DFT results

Ca4Al2N (#141) | r2SCAN | R at λ = 450 nm: 51 % | R at λ = 550 nm: 44 % | R at λ = 633 nm: 45 % | R at λ = 650 nm: 47 %
ScTi4In5 (#123) | r2SCAN | elastic constant C11: 178 GPa | elastic constant C12: 43.1 GPa | elastic constant C13: 60.9 GPa | elastic constant C33: 146 GPa | elastic constant C44: 75.8 GPa | elastic constant C66: 41.7 GPa